Simulation summary

beta-trisilicon tetranitride (P6_3/m), Pt_i center, charge +1, spin 1/2, about Ci symmetry, nucleus: Si with 4 N at 1.73 to 1.78 Å, 3.45 Å from the atom with the most spin, mean of 4 alike by PBEsol on HSE06 geometries (remark: the isotropic part lacks core polarization) -> isotropic ²⁹Si hyperfine coupling a 1.88 MHz, axial ²⁹Si hyperfine coupling b (A∥ = a + 2b) 0.34 MHz
4H-carborundum, nearest-neighbor Mg_Si–V_C pair, 4H polytype, charge -1, spin 1/2, on the hexagonal site of C and the quasi-cubic site of Si, about Cs symmetry, nucleus: Si with 4 C at 1.88 to 1.89 Å, 3.03 Å from the atom with the most spin, mean of 2 alike by r2SCAN on HSE06 geometries (remark: the isotropic part lacks core polarization) -> isotropic ²⁹Si hyperfine coupling a -23.7 MHz, axial ²⁹Si hyperfine coupling b (A∥ = a + 2b) -2.02 MHz
sinoite (disilicon dinitride oxide), Sn_Si center, charge -1, spin 1/2, about C1 symmetry, nucleus: Si with 1 O at 1.61 Å and 3 N at 1.66 to 1.75 Å, 3.07 Å from the atom with the most spin by r2SCAN on HSE06 geometries (remark: this charge is never the stable one; the isotropic part lacks core polarization) -> isotropic ²⁹Si hyperfine coupling a 5.26 MHz, axial ²⁹Si hyperfine coupling b (A∥ = a + 2b) -1.44 MHz
diamond cubic Si (Fd-3m), B on Si's site next to interstitial Co, charge 0, spin 1, about C3v symmetry, nucleus: Si with 4 Si at 2.35 to 2.37 Å, 4.4 Å from the atom with the most spin, mean of 6 alike by PBEsol on HSE06 geometries (remark: the isotropic part lacks core polarization) -> isotropic ²⁹Si hyperfine coupling a -3.93 MHz, axial ²⁹Si hyperfine coupling b (A∥ = a + 2b) -1.01 MHz
alpha-quartz silicon(IV) oxide (P3_221), nearest-neighbor C_Si–O_i pair, charge -1, spin 1/2, about C1 symmetry, nucleus: Si with 4 O at 1.58 to 1.63 Å, 3.59 Å from the atom with the most spin by PBEsol on HSE06 geometries (remark: this charge is never the stable one; the isotropic part lacks core polarization) -> isotropic ²⁹Si hyperfine coupling a 1.45 MHz, axial ²⁹Si hyperfine coupling b (A∥ = a + 2b) 0.39 MHz
monoclinic gallium sesquioxide, nearest-neighbor Si_Ga–O_i pair, charge 0, spin 1/2, on the Ga site with 4 O at a mean 1.84 Å, about C1 symmetry, nucleus: Si with 5 O at 1.69 to 1.76 Å, part of the defect, 1.7 Å from the atom with the most spin by HSE06 (remark: this charge is never the stable one; the isotropic part lacks core polarization) -> isotropic ²⁹Si hyperfine coupling a 36.9 MHz, axial ²⁹Si hyperfine coupling b (A∥ = a + 2b) -1.41 MHz
hafnon (hafnium(IV) silicate), V_Hf center, charge -1, spin 1/2, about C1 symmetry, nucleus: Si with 4 O at 1.61 to 1.69 Å, 1.69 Å from the atom with the most spin by DD-PBE0 on HSE06 geometries (remark: this charge is never the stable one; the isotropic part lacks core polarization) -> isotropic ²⁹Si hyperfine coupling a 33.0 MHz, axial ²⁹Si hyperfine coupling b (A∥ = a + 2b) -1.02 MHz
zinc-blende Si0.5Ge0.5 (F-43m), C_i center, an ordered alloy, charge -1, spin 1/2, about Cs symmetry, nucleus: Si with 4 Ge at 2.38 to 2.40 Å, 5.74 Å from the atom with the most spin, mean of 4 alike by PBEsol on HSE06 geometries (remark: the isotropic part lacks core polarization) -> isotropic ²⁹Si hyperfine coupling a -20.5 MHz, axial ²⁹Si hyperfine coupling b (A∥ = a + 2b) -1.15 MHz